First-principles data

- ⅓ F + ⅓ I + ⅓ OLi on Ge(111) at −2% strain: HSE06 ionization potential (IP) 4.73 eV
- Nd-Ni-Ga compound Nd2Ni2Ga [Immm], (001) slab: RPBE RPBE adsorption energy of H -0.27 eV, ΔE_CH3* (RPBE) 0.49 eV, energy of adsorption of H minus that of CH3 using the Hammer–Hansen–Nørskov revised PBE (RPBE) functional -0.76 eV